formula  system  theory  remark  result
reaction of [TeO(OH)$_2$(H$_2$O)] with C$_2$H$_2$O$_4$ in water to give [Te(C$_2$HO$_4$)(OH)$_3$] and H$_2$O  ligand, in any protonation state: oxalate  ωB97M-V/C-PCM//B3LYP-D4 with no outer waters  not checked against measurements, and ωB97M-V/SMD's mean absolute error on binding constants is 9.3 log units  log10 of the equilibrium constant at 25 °C 4.8
uptake of one C$_2$H$_2$O$_4$ molecule by [Sn(C$_2$O$_4$)(OH)$_2$(H$_2$O)$_2$](aq) to produce [Sn(C$_2$O$_4$)$_2$(H$_2$O)$_2$](aq) with loss of 2 H$_2$O  ligand, in any protonation state: oxalate  ωB97M-V/SMD//B3LYP-D4 with no outer waters  not checked against measurements, and ωB97M-V/SMD's mean absolute error on binding constants is 9.3 log units  log10 of the equilibrium constant at 25 °C 2.0; standard Gibbs energy of reaction at 25 °C -11.3 kJ/mol
substitution step from [Ge(C$_2$H$_3$O$_2$)(OH)$_4$]⁻ to [Ge(C$_2$H$_3$O$_2$)$_2$(OH)$_3$]⁻ in water (C$_2$H$_4$O$_2$ consumed, H$_2$O released)  ligand, in any protonation state: acetate  LC-ωPBE-D3(BJ)/SMD//B3LYP-D4 with no outer waters  not checked against measurements, and ωB97M-V/SMD's mean absolute error on binding constants is 9.3 log units  log10 of the equilibrium constant at 25 °C -0.4
reaction of [Hf(OH)$_4$(H$_2$O)$_2$] with C$_6$H$_5$NO$_2$ in water to give [Hf(C$_6$H$_4$NO$_2$)(OH)$_3$(H$_2$O)$_2$] and H$_2$O  ligand, in any protonation state: picolinate  LC-ωPBE-D3(BJ)/SMD//B3LYP-D4 with no outer waters  not checked against measurements, and ωB97M-V/SMD's mean absolute error on binding constants is 9.3 log units  log10 of the equilibrium constant at 25 °C 5.6
the aqueous equilibrium [RuO(OH)4] + C3H4O4 ⇌ [RuO2(C3H3O4)(OH)(H2O)] + H2O  ligand, in any protonation state: malonate  PBE0-D3(BJ)/SMD//B3LYP-D4 with 12 explicit outer waters  not checked against measurements, and ωB97M-V/SMD's mean absolute error on binding constants is 2.5 log units; a structure keeps a stray imaginary mode  log10 of the equilibrium constant at 25 °C 4.7
the aqueous equilibrium [Hf(OH)4(H2O)2] + C4H6O4 ⇌ [Hf(C4H4O4)(OH)2(H2O)2] + 2 H2O  ligand, in any protonation state: succinate  ωB97M-V/SMD//B3LYP-D4 with 12 explicit outer waters plus a DLPNO-CCSD(T) correction found without them  not checked against measurements, and ωB97M-V/SMD's mean absolute error on binding constants is 2.5 log units  log10 of the equilibrium constant at 25 °C 6.2
reaction of [MoO$_2$(C$_2$O$_4$)(H$_2$O)$_2$] with C$_2$H$_2$O$_4$ in water to give [MoO$_2$(C$_2$HO$_4$)$_2$(H$_2$O)] and H$_2$O  ligand, in any protonation state: oxalate  ωB97M-V/SMD//B3LYP-D4 with 12 explicit outer waters plus a DLPNO-CCSD(T) correction found without them  not checked against measurements, and ωB97M-V/SMD's mean absolute error on binding constants is 2.5 log units  log10 of the equilibrium constant at 25 °C -3.9
substitution step from [WO$_2$(HPO$_4$)(OH)(H$_2$O)$_2$]⁻ to [WO$_2$(H$_2$PO$_4$)$_2$(OH)(H$_2$O)]⁻ in water (H$_3$PO$_4$ consumed, H$_2$O released)  ligand, in any protonation state: phosphate  LC-ωPBE-D3(BJ)/SMD//B3LYP-D4 with no outer waters  not checked against measurements, and ωB97M-V/SMD's mean absolute error on binding constants is 9.3 log units  log10 of the equilibrium constant at 25 °C 7.8
reaction of [MoO(OH)$_3$(H$_2$O)] with C$_5$H$_8$O$_2$ in water to give [MoO(C$_5$H$_7$O$_2$)(OH)$_2$(H$_2$O)] and H$_2$O  ligand, in any protonation state: acetylacetonate  PBE0-D3(BJ)/SMD//B3LYP-D4 with 12 explicit outer waters  not checked against measurements, and ωB97M-V/SMD's mean absolute error on binding constants is 2.5 log units  log10 of the equilibrium constant at 25 °C 4.8
reaction of [As(H$_3$SiO$_4$)(OH)$_2$] with H$_4$SiO$_4$ in water to give [As(H$_3$SiO$_4$)$_2$(OH)] and H$_2$O  ligand, in any protonation state: silicate  PBE0-D3(BJ)/SMD//B3LYP-D4 with no outer waters  not checked against measurements, and ωB97M-V/SMD's mean absolute error on binding constants is 9.3 log units  log10 of the equilibrium constant at 25 °C -0.7
reaction of [Sn(H$_3$SiO$_4$)(OH)$_3$(H$_2$O)$_2$] with H$_4$SiO$_4$ in water to give [Sn(H$_3$SiO$_4$)$_2$(OH)$_2$(H$_2$O)$_2$] and H$_2$O  ligand, in any protonation state: silicate  LC-ωPBE-D3(BJ)/SMD//B3LYP-D4 with no outer waters  not checked against measurements, and ωB97M-V/SMD's mean absolute error on binding constants is 9.3 log units  log10 of the equilibrium constant at 25 °C 3.6
uptake of one H$_3$PO$_4$ molecule by [Sb(H$_2$PO$_4$)(OH)$_2$(H$_2$O)$_2$](aq) to produce [Sb(H$_2$PO$_4$)$_2$(OH)(H$_2$O)](aq) with loss of 2 H$_2$O  ligand, in any protonation state: phosphate  ωB97M-V/C-PCM//B3LYP-D4 with no outer waters  not checked against measurements, and ωB97M-V/SMD's mean absolute error on binding constants is 9.3 log units  log10 of the equilibrium constant at 25 °C 1.7
uptake of one C$_4$H$_6$O$_4$ molecule by [Zr(OH)$_4$(H$_2$O)$_2$](aq) to produce [Zr(C$_4$H$_4$O$_4$)(OH)$_2$(H$_2$O)$_2$](aq) with loss of 2 H$_2$O  ligand, in any protonation state: succinate  PBE0-D3(BJ)/SMD//B3LYP-D4 with 12 explicit outer waters  not checked against measurements, and ωB97M-V/SMD's mean absolute error on binding constants is 2.5 log units  log10 of the equilibrium constant at 25 °C 5.1
formation of [WO(C2H4NO2)(OH)2(H2O)] from [WO(OH)3(H2O)2] and C2H5NO2 in aqueous solution with release of 2 H2O  ligand, in any protonation state: glycinate  ωB97M-V/SMD//B3LYP-D4 with no outer waters  not checked against measurements, and ωB97M-V/SMD's mean absolute error on binding constants is 9.3 log units  log10 of the equilibrium constant at 25 °C 5.9; standard Gibbs energy of reaction at 25 °C -33.6 kJ/mol
aqueous reaction [As(C$_3$H$_2$O$_4$)(OH)$_4$]⁻ + C$_3$H$_4$O$_4$ → [As(C$_3$H$_3$O$_4$)$_2$(OH)$_4$]⁻  ligand, in any protonation state: malonate  LC-ωPBE-D3(BJ)/SMD//B3LYP-D4 with no outer waters  not checked against measurements, and ωB97M-V/SMD's mean absolute error on binding constants is 9.3 log units  log10 of the equilibrium constant at 25 °C -4.2
reaction of [MoO$_3$(C$_6$H$_4$O$_2$)]²⁻ with C$_6$H$_6$O$_2$ in water to give [MoO$_2$(C$_6$H$_4$O$_2$)$_2$]²⁻ and H$_2$O  ligand, in any protonation state: catecholate  ωB97M-V/SMD//B3LYP-D4 with 12 explicit outer waters  not checked against measurements, and ωB97M-V/SMD's mean absolute error on binding constants is 2.5 log units  log10 of the equilibrium constant at 25 °C 5.5; standard Gibbs energy of reaction at 25 °C -31.5 kJ/mol